Computed values

ZrSSe in P3m1 / DFT-LDA / shear modulus (Hill average): 27.87 GPa / Young's modulus (Hill average): 67.79 GPa / elastic constant C11: 131.1 GPa / elastic constant C12: 26.87 GPa / elastic constant C13: 9.23 GPa
Hf4Zr2CP5 in Cm / MACE-MPA-0 (machine-learned potential) / shear modulus (Hill average): 84.03 GPa / Young's modulus (Hill average): 209.5 GPa / Poisson's ratio (Hill average): 0.247 / longitudinal speed of sound in a polycrystal: 5.363 km/s / transverse speed of sound in a polycrystal: 3.110 km/s / elastic Debye temperature: 400.1 K
LaNiAg in P-62m / PET-OMat-S (machine-learned potential) / shear modulus (Hill average): 23.09 GPa / Young's modulus (Hill average): 62.49 GPa / elastic constant C11: 91.68 GPa / elastic constant C12: 50.10 GPa / elastic constant C13: 64.14 GPa / elastic constant C33: 106.7 GPa
Sr2TiNbO6 in P4/mmm / SevenNet-0 (machine-learned potential) / shear modulus (Hill average): 79.05 GPa / Young's modulus (Hill average): 204.5 GPa / elastic constant C11: 302.4 GPa / elastic constant C12: 97.48 GPa / elastic constant C13: 99.49 GPa / elastic constant C33: 287.6 GPa